| formula | space group | case | method | remark | result |
|---|---|---|---|---|---|
| amorphous SiO₂ with 4.1 OH/nm² | - | reaction AsH3 → AsH2* + H* (with the H going to the surface's O, opening one of the surface's Si-O bonds), surface cell area 1.45 nm², p = 10 Pa | transition-state theory on rev-vdW-DF2//r2SCAN+rVV10 | this method missed its lab check on sticking probabilities; one patch of a glass that a learned potential made; the product can fall back, so it assumes a further step that takes 1 s; the slab has a lower form | log10(net TOF / s⁻¹) at 150 °C, without competing reactions -20.8; log10(net TOF / s⁻¹) at 250 °C, without competing reactions -18.9; log10(net TOF / s⁻¹) at 350 °C, without competing reactions -17.6; log10(net TOF / s⁻¹) at 450 °C, without competing reactions -16.6 |
| amorphous Al₂O₃ with 7.2 OH groups/nm² | - | surface Al atom (bonded to 4 O, and to O of the adsorbate; 1.6 Å below the adsorbate-free surface's top heavy atom) beside intact adsorbed Hf(OMe)4, adsorption density 0.90 nm⁻² | r2SCAN ΔSCF on r2SCAN+rVV10 geometries | its lab check passed, but had no case like this; one small patch, and a learned potential made the glass; the surface is metastable, as it has a lower form; partly dissociated, with a bond stretched by over 18%; a bond of the surface opens | Al 2p3/2 binding energy shift relative to the substrate peak 0.40 eV; initial-state part of BE(Al 2p3/2) − BE(substrate Al 2p3/2) 0.28 eV; relaxation contribution to the Al 2p3/2 chemical shift with respect to the substrate peak 0.12 eV |
| N(CH₃)₃* → CH₃N(CH₂)CH₃* + H* on W(110) | - | - | optB88-vdW//rev-vdW-DF2 | the same calculation in rev-vdW-DF2 missed its lab check | ETS − EIS, with the adsorbed reactant as initial state 0.66 eV; apparent activation barrier, referenced to the gas-phase reactant -0.62 eV |
| amorphous HfO₂ with 6.7 OH/nm² | - | reaction [C5H7O2]* + HfCp2Cl2 → Cl* + [C5H7O2]Hf(C5H5)2Cl* (HfCp2Cl2 = dichlorobis(cyclopentadienyl)hafnium) at a full inhibitor layer of acetylacetone (enol) (bound by Hacac + OH* → C5H7O2* + H2O; 3.3 per nm²), 1.19 nm² supercell | ωB97M-V//r2SCAN+rVV10 | not checked against measurements; one patch of a glass that a learned potential made | energy of the adsorbed products relative to the separated reactants -0.08 eV |
| tin-doped wurtzite Zn₀.₆₇Mg₀.₃₃O (2.08% of the cation sites) with 2.08% compensating cation vacancies | - | zero stress, single Zn₃₀Mg₁₆SnO₄₈ SQS, lowest-energy unconstrained switching path found, 48 f.u. reversed | DFT-LDA | not checked against measurements | polarization reversal barrier 24.5 meV per formula unit |
| electron-induced heterolytic cleavage CF₃CHF → CF₃CH⁺ + F⁻ with isomerization of the cation in the gas phase | - | parent molecule: 1,2,2,2-tetrafluoroethyl radical | ωB97M-V//ωB97X-D3(BJ) | not checked against measurements | thermochemical threshold Eth(0 K) 9.38 eV |
| paired Sc_Ga and V_N at the 180° DW on (213̄0) in wz-GaN | - | IDB* inversion domain boundary, kinks every 2½ unit cells, wall step by motion of these kinks, defect charge +1, positions (0.333, 0.667, 0) and (-0.333, 0.333, 0) in units of the nonpolar parent's lattice vectors, 1 defect per 87 Å² of wall | r2SCAN+rVV10 | not checked against measurements; uncorrected for its images' field, which can attract the wall | overall barrier to wall passage through the defect, lower-barrier direction 1.624 eV; overall energy barrier for the domain wall to pass the defect, harder direction 1.626 eV |
| surface reaction NH₂* + O* → NH* + OH* on the Al-terminated Al₃Ta(110) surface | - | - | harmonic transition-state theory on rev-vdW-DF2 | this method missed its lab check on barriers | log10(kf/s⁻¹) at 200 °C, per site at unit coverages 2.9; log10(kf/s⁻¹) at 300 °C, per site at unit coverages 4.6; log10(kf/s⁻¹) at 400 °C, per site at unit coverages 5.8; log10 kb (s⁻¹ per site, unit coverages) at 300 °C 7.7 |
| BI₃ on Mo(111) | - | - | rev-vdW-DF2 | - | ΔE_ZPE,ads -0.05 eV; net charge of the adsorbed species by Bader analysis -0.97 e; adsorption-induced work function change at a coverage of one adsorbate per 1.2 nm² -0.10 eV; highest harmonic vibrational frequency of the adsorbate 240 cm^-1 |
| low-density amorphous InGaZnO₄ (5.24 g/cm³) | - | Ga atom (with a share of the trapped electrons; neighbours O at 1.84, 1.87 and 1.99 Å; nearest metal Ga at 2.57 Å; 1.45 Å from the defect) at an O vacancy (charge 0; the missing O was bonded to 2 Ga and 1 Zn; nearest metals Ga at 1.4 Å, Ga at 1.6 Å, Zn at 2.2 Å, Ga at 3.3 Å and In at 3.3 Å) | r2SCAN meta-GGA | not checked against measurements; a learned potential made the glass; with the core hole its sign may differ | initial-state ΔBE(Ga 1s) vs. the Ga mean in the defect-free film 0.27 eV; initial-state Ga 1s core-level binding energy shift relative to the same atom in the defect-free structure 0.35 eV |
| gaseous SiCpMe2 | - | name: (cyclopentadienyl)dimethylsilicon | binary-encounter-Bethe (BEB) theory on Hartree-Fock orbitals with an ωB97M-V threshold | not checked against measurements | σ_max (total electron-impact ionization) 20.3 Å²; electron kinetic energy at the ionisation cross-section peak (E_peak) 70 eV |
| HCN on the Si-terminated (111) surface of C54-phase TiSi₂ | - | - | r2SCAN+rVV10//rev-vdW-DF2 | the same calculation in rev-vdW-DF2 missed its lab check on binding energies | G_ads (harmonic), 10 Pa, 200 °C -0.39 eV; G_ads (harmonic), 10 Pa, 300 °C -0.12 eV; G_ads (harmonic), 10 Pa, 400 °C 0.14 eV |
| TaB (tantalum monoboride) | Cmcm | - | rev-vdW-DF2 | - | maximum phonon frequency without LO-TO splitting 657 cm^-1; zero-point energy 0.068 eV/atom; phonon entropy at 298 K per mole of formula units 38.0 J/(mol K) |
| clean Cu(111) vs. hydroxylated m-ZrO₂(1̄11) with 4.5 bridging OH/nm² | - | initial uptake of HfCl4 after the inhibitor acetylacetone (enol) (100 Pa; a full layer wherever it stays), 10 Pa precursor partial pressure | transition-state theory on optB88-vdW//r2SCAN+rVV10 (no better than guessing on published processes) | r2SCAN+rVV10 missed its lab check on sticking probabilities; first steps on ideal surfaces, not a film's selectivity; the limits are for a further step that takes 1 s or no time; this approach missed its lab check on selectivity; uptake on Cu(111) may be too high; uptake on ZrO2 is rough | log10 uptake-rate ratio, Cu(111) over ZrO₂, at 150 °C (lower bound) 0.4; log10 uptake-rate ratio, Cu(111) over ZrO₂, at 250 °C (lower bound) -1.9; log10 uptake-rate ratio, Cu(111) over ZrO₂, at 350 °C (lower bound) -3.5; upper limit of log10 of the uptake rate on Cu(111) over that on ZrO₂ at 150 °C 8.5; upper limit of log10 of the uptake rate on Cu(111) over that on ZrO₂ at 250 °C 7.7; upper limit of log10 of the uptake rate on Cu(111) over that on ZrO₂ at 350 °C 7.1 |
| GaEt3 adsorbed on bare NiSi(010), in the setting Pnma, whose b is the shortest axis | - | adsorbed without dissociation, 0.89/nm² | rev-vdW-DF2 | not checked against measurements; may include a relaxation of the slab itself; partly dissociated, with a bond stretched by over 18%; the thin slab distorts; the surface is metastable, as it has a lower form; at best metastable, as a reacted form is lower in r2SCAN+rVV10 | adsorption energy E_ads (negative = exothermic) -1.33 eV |
| Ru at the Σ11 (113)[1-10] symmetric tilt grain boundary in fcc Rh | - | substituting on the most open Rh site, one solute atom per 0.84 nm² | r2SCAN meta-GGA | this method missed its lab check | E_seg relative to a substitutional site in bulk Rh (negative if bound) 0.09 eV |
| TS structure for the gas-phase reaction between MoCl₅ and Si(OOH)(OSiH₃)₃ forming Mo(OOSi(OSiH₃)₃)Cl₄ with loss of HCl | - | doublet path; second reactant: a molecular model of a hydroperoxide; surface modeled: silica | ωB97X-D3(BJ) | another of the model's groups binds in the highest saddle, which may lie too low | r(Mo–Cl) for the bond being broken 2.59 Å; Mayer bond order (MBO) of the Mo–Cl bond being broken 0.63; r(H–O) for the bond being broken 1.29 Å; Mayer bond order (MBO) of the H–O bond being broken 0.35; r(Mo–O) for the bond being formed 2.10 Å; Mo–O Mayer bond order (forming bond) 0.55 |
| gaseous RuBr2⁻ | - | anion of: ruthenium dibromide | ωB97M-V//ωB97X-D3(BJ) | - | multiplicity of the most stable spin state 4 |
| Ni₂LaGe₂ | I4/mmm | r2SCAN-relaxed structure | DFT (PBEsol) | - | ballistic-limit conductance per cross-sectional area, current crossing the (001) plane 0.690 ×10¹⁵ S/m²; ballistic-limit conductance per cross-sectional area, current crossing the (100) plane 0.617 ×10¹⁵ S/m²; ballistic-limit conductance per cross-sectional area, current crossing the (110) plane 0.603 ×10¹⁵ S/m²; ballistic-limit conductance per cross-sectional area, current crossing the (101) plane 0.673 ×10¹⁵ S/m²; ballistic-limit conductance per cross-sectional area, current crossing the (111) plane 0.642 ×10¹⁵ S/m² |
| *Al(CH₃)₂Cl + *ScCl₃ → *Al(CH₃)₂Cl₂ + *ScCl₂ on the mixed Al/Sc-terminated Al₃Sc(111) surface | - | - | harmonic transition-state theory on rev-vdW-DF2 | this method missed its lab check on barriers; only an estimate, as no saddle converged | log10(kf/s⁻¹) at 200 °C, per site at unit coverages 0.8; log10(kf/s⁻¹) at 300 °C, per site at unit coverages 2.9; log10(kf/s⁻¹) at 400 °C, per site at unit coverages 4.4; log10 kb (s⁻¹ per site, unit coverages) at 300 °C 11.3 |
| free-standing Hf₀.₅Zr₀.₅O₂ slab (parent phase: polar orthorhombic Pca21, orientation: (111), cation layers: 5) | - | P ∥ c, alternating Hf/Zr planes, ε_biaxial = +3%, clean | r2SCAN+rVV10 | not checked against measurements | average metal–oxygen bond distance for O bonded to 2 cations at the positively poled surface 2.02 Å; mean Bader charge qB of μ_2-O at the surface on the positive side of the polarization -1.28 e; average metal–oxygen bond distance for O bonded to 3 cations at the positively poled surface 2.15 Å; mean Bader charge qB of μ_3-O at the surface on the positive side of the polarization -1.33 e; average metal–oxygen bond distance for O bonded to 4 cations at the positively poled surface 2.21 Å; mean Bader charge qB of μ_4-O at the surface on the positive side of the polarization -1.35 e |
| diamond cubic Si | Fd-3m | Mn on Si's site, charge +1, spin 1, about Td symmetry, nucleus: Si with 4 Si at 2.35 to 2.36 Å, 3.88 Å from the atom with the most spin, mean of 12 alike | DD-PBE0 on HSE06 geometries | may be spin-contaminated; the isotropic part lacks core polarization | isotropic ²⁹Si hyperfine parameter A_iso -6.07 MHz; ²⁹Si dipolar hyperfine coupling T (A∥ = a_iso + 2T) 0.46 MHz |
| C₃H₅NO₂S²⁻ in aqueous solution | - | singlet; ligand, in any protonation state: L-cysteinate | B3LYP-D4/C-PCM with no outer waters | - | d(N–H) of the most positively charged hydrogen 1.023 Å; zero-point vibrational energy 223.6 kJ/mol |
| reaction CH₃COOH + Si(OH)(OSiH₃)₃ → Si(OH)(OSiH₃)₂(OC(O)(CH₃)) + SiH₃(OH) in aqueous solution | - | purely implicit solvation in pure water, undissociated molecules at 1 M | ωB97M-V/SMD//B3LYP-D4 | checked against only a few measurements | ΔG_rxn at 25 °C 25.7 kJ/mol; reaction electronic energy 20.7 kJ/mol |